Al substituting for Ni at the Σ3 (112)[1-10] symmetric tilt grain boundary in CsCl-type NiAl, 4.98 solute atoms per nm² | PBEsol + Landauer transport (remark: the same calculation in r2SCAN missed its lab check on pure metals' clean boundaries; the solute changed the boundary's structure; may not be converged) | additional specific resistance due to the solute 0.231 fΩ m² | specific resistance (resistance × area) 0.512 fΩ m² | mean electron reflection probability 35.0 % | Landauer conductance per unit cross-sectional area 0.6831 ×10¹⁵ S/m²
silver at a Σ3 (112)[1-10] symmetrical tilt grain boundary in face-centered cubic copper, substituting for Cu, 6.39 solute atoms per nm² | LAK + Landauer transport (remark: the same calculation in r2SCAN missed its lab check on pure metals' clean boundaries; the solute changed the boundary's structure; may not be converged) | additional specific resistance due to the solute 0.065 fΩ m² | specific resistance (resistance × area) 0.174 fΩ m² | mean electron reflection probability 16.4 % | Landauer conductance per unit cross-sectional area 0.9412 ×10¹⁵ S/m²
Ni at the Σ5 symmetric tilt GB in bcc Mo with boundary plane (310) and tilt axis [001], substituting for Mo, 3.19 solute atoms per nm² | r2SCAN + Landauer transport (remark: this method missed its lab check on pure metals' clean boundaries; the solute changed the boundary's structure) | additional specific resistance due to the solute 0.185 fΩ m² | specific resistance (resistance × area) 0.852 fΩ m² | mean electron reflection probability 51.1 % | Landauer conductance per unit cross-sectional area 0.6002 ×10¹⁵ S/m²
O atom occupying a grain-boundary interstice in hcp Ru, asymmetric 86° boundary, (8 -9 1 5)/(4 -3 -1 -15), site ranked 120 of 143 from the most stable by a learned potential, 0.97 solute atoms per nm² | PBEsol + Landauer transport (remark: the same calculation in r2SCAN missed its lab check on pure metals' clean boundaries; the solute changed the boundary's structure) | additional specific resistance due to the solute 0.039 fΩ m² | specific resistance (resistance × area) 0.855 fΩ m² | ⟨R⟩ for electrons impinging from the (8 -9 1 5) grain 55.4 % | ⟨R⟩ for electrons impinging from the (4 -3 -1 -15) grain 61.1 % | Landauer conductance per unit cross-sectional area 0.6815 ×10¹⁵ S/m²